| Crystal | Space group | Case | Method | Result |
|---|---|---|---|---|
| MgZn4SeTe4 | Imm2 | +1.2% uniaxial strain along [001] | LDA | strain energy 0.502 meV atom⁻¹; stress along the uniaxial loading direction (positive for tension) 0.509 GPa |
| Ga2NAs | P3m1 | ε_biax = +1% in the (11-20) plane | SevenNet-0 (machine-learned potential) | strain energy 0.746 meV atom⁻¹; mean in-plane stress σ_∥ (positive = tensile) 0.649 GPa |